Simulation summary

B on a lattice site (BTa) in Ta (Im-3m) was studied in LAK + defect scattering theory, where its residual resistivity in the dilute limit equals 6.67 μΩ cm per at.%.

Within r²SCAN+rVV10, a gain peak (mostly the antisymmetric C-H stretch of CH3 bonded to N; the lower in wavenumber of 2 such) in the infrared difference spectrum (after less before, reacting groups only, field normal to the surface, 20 cm-1 line width) of the step Si-H* + Hf(NMe2)4 → Si-Hf(NMe2)3* + HNMe2 on hydrogen-terminated Si0.5Ge0.5(100) (2×1 reconstruction, one hydrogen atom at each end of every dimer) (1.2 nm² per periodic cell) (remark: not checked against measurements; this method's intensities are noisy on Si and Ge, and weak ones by twofold or more; one random arrangement of the alloy; the product may have lower forms) is found to have an infrared intensity gained (per cell, as that of one line of the same height) of 100 km/mol.

The reaction SiH2Cl* → SiH2* + Cl* (further dissociation; following SiH2Cl2 → SiH2Cl* + Cl*; the grafted Si is bonded to two Ir of the surface) on clean iridium (111) surface (in-plane supercell area 1.02 nm²) was studied in RPBE//r²SCAN+rVV10 (remark: not checked against measurements; a ligand had already left the adsorbed group, unlike in the equation; the starting fragment isn't quite the equation's), where its reaction energy equals 0.15 eV and its reaction energy (to the product, at the best site found) equals 0.13 eV.

pseudomorphic Nb on Ag(110) (1 monolayer) was studied in r²SCAN+rVV10, where its work function equals 4.20 eV, its shortest distance from the first layer to substrate Ag equals 2.84 Å, its Bader charge per atom of the first layer equals 0.64 e, its magnitude of the top layer's Hirshfeld spin moment per atom equals 1.19 μB and its top layer's d-band centre relative to the Fermi level equals 0.28 eV.

Within r²SCAN, Al,Ce-codoped polar orthorhombic (Pca2_1) ZrO2 with Al on 6.25% and Ce on 3.12% of the cation sites and compensating vacancies on 1.56% of the O sites (cell relaxed to zero stress, single Zr29Al2CeO63 SQS, all units switched together via the tetragonal structure) (remark: the same calculation in r2SCAN+rVV10 missed its lab check; real films switch at far lower fields) is found to have an intrinsic coercive field from the path's steepest slope (forward) of 6.9 MV/cm and an intrinsic coercive field from the path's steepest slope (backward) of 7.4 MV/cm.

Within ωB97M-V//r²SCAN+rVV10, the reaction O-H* + SiMe3(OEt) → O-SiMe2(OEt)* + CH4 (first ligand exchange) on alpha-cristobalite SiO2 (101) surface, single silanol coverage 4.9 /nm² (in-plane supercell area 1.63 nm²) (remark: not checked against measurements) is found to have an adsorption energy before reaction (negative if bound) of -0.87 eV, a reaction energy (from the separated reactants to the separated products) of -1.97 eV, a reaction energy (from the separated reactants to the adsorbed products, before desorption) of -2.16 eV and a desorption energy of the gaseous product of 0.19 eV.

Within rev-vdW-DF2, Al5/MoS2 monolayer, freestanding, with 1 in 16 top S atoms vacant (most favorable adsorption geometry found, cluster unreacted with the surface) (remark: the same calculation in r2SCAN+rVV10 missed its lab check; each separated part has a vacancy of its own; the flat form isn't level) is found to have a binding energy per atom against isolated adatoms (positive if bound) of 0.07 eV, an energy to detach one atom as an isolated adatom of -0.40 eV and an energy to split into adsorbed clusters of 3 and 2 atoms of -0.80 eV.

Within LDA on r²SCAN+rVV10 geometries, a freestanding (011)-oriented Hf0.5Zr0.5O2 thin film 8 cation layers thick, cut from the ferroelectric orthorhombic Pca2_1 phase (polar axis c, Hf and Zr in alternate planes, with 1 × (O replaced by N on the positive face and O replaced by F on the negative face) per 37 Å² cell) (remark: not checked against measurements) is found to have a surface energy (mean of both faces, relative to the crystal and free HF and NH3 and H2O at 0 K) of 1.89 J/m2, an energy relative to the bulk monoclinic (P21/c) phase and free HF and NH3 and H2O at 0 K of 596.2 meV per cation, an energy of the crystal that it was cut from relative to the bulk monoclinic (P21/c) phase of 43.3 meV per cation and a vacuum level at the polarization's positive face minus that at its negative face of -0.18 eV.